Calculated properties

We ran hybrid DFT (HSE06) on Nb3Au2 [I4/mmm, no. 139] ((001) plane strained biaxially by -2.4%) and found that its calculated bandgap is 0.00 eV.
When Mo2GeSi3 [P4mm, no. 99] is calculated with DFT (r2SCAN), the calculated bandgap is 0.00 eV.
When downeyite (selenium dioxide) is calculated with HISS, the calculated bandgap is 5.87 eV.
We ran hybrid DFT (HSE06) on BaMgPdCd [Cm, no. 8] and found that its calculated bandgap is 0.00 eV.
When CsRbPbBrI3 [Imm2, no. 44] is calculated with hybrid DFT (HSE06), the calculated bandgap is 2.47 eV.
We ran r²SCAN+SOC on ZrTiSb2 [R-3m, no. 166] and found that its calculated bandgap is 0.00 eV.
We ran DFT (LDA) on Cd3Zn4Se7 [R3m, no. 160] ((0001) plane strained biaxially by +2%) and found that its calculated bandgap is 0.47 eV.
We ran DFT (r2SCAN) on MgCd7SSe7 [P3m1, no. 156] ((0001) plane strained biaxially by -1%) and found that its calculated bandgap is 1.21 eV.
We ran HSE12s on SrHg2Al2 [I4/mmm] and found that its calculated bandgap is 0.00 eV.
When K2NaAgF6 [Fm-3m] (on the lattice of K2NaCuF6) is calculated with WC (remark: doubtful: a missing or small moment may come from starting with too little spin, or none), the calculated bandgap is 0.00 eV.
When MgSn8 [I4/mmm, no. 139] (in the unit cell of MgIn8) is calculated with hybrid DFT (HSE06), the calculated bandgap is 0.00 eV.
When Y2SnSe4 [C2/m, no. 12] is calculated with BLYP, the calculated bandgap is 1.05 eV.